Simulation summary

Compound  Method  Remark  Log10 of the reaction probability per collision (100 °C, high-pressure limit)  Log10 of the reaction probability per collision (200 °C, high-pressure limit)  Log10 of the reaction probability per collision (300 °C, high-pressure limit)  Log10 of the reaction probability per collision (400 °C, high-pressure limit)
metathesis reaction MoO2I2 + Al(CH3)3 → MoO2(CH3)I + Al(CH3)2I in the gas phase  transition-state theory with Eckart tunneling on ωB97M-V//ωB97X-D3(BJ)  not checked against measurements; overstated, as the saddle lies below the reactants  -2.3  -3.2  -3.7  -4.0